First-principles data

[DFT-PBEsol] monoclinic TiMoN₂O₂ (C2/m), +0.5% (010) biaxial strain (remark: doubtful): hole mass (harmonic mean over directions) = 1.857 m_e
[vdW-DF-C09] tetragonal TlRbH₂ (P4/mmm): hole mass (harmonic mean over directions) = 0.380 m_e, shear modulus (Hill average) = 12.10 GPa, Young's modulus (Hill average) = 30.67 GPa, elastic constant C11 = 57.62 GPa, elastic constant C12 = 4.41 GPa
[DFT-PBE] tetragonal Ca₂TiSiO₆ (P4/mmm), uniaxially strained by -0.5% along [110] (remark: doubtful): hole mass (harmonic mean over directions) = 1.079 m_e
[DFT-PBE] tetragonal barium aluminum tantalate (Ba₂AlTaO₆) (P4/mmm) (remark: doubtful): hole mass (harmonic mean over directions) = 1.512 m_e